First-principles data

At the r2SCAN level, bcc Mo Σ23 asymmetric GB (40.5°, (5 -14 3)/(-5 -13 6)) with an interstitial C atom (site 2 of 82, sorted from most to least stable with an ML potential, 0.66 solute atoms nm⁻²) shows a shortest C–Mo interatomic distance of 2.14 Å, a net atomic charge of the C solute from Bader analysis of -1.50 e and a V$_{Vor}$ of solute C of 10.1 Å³.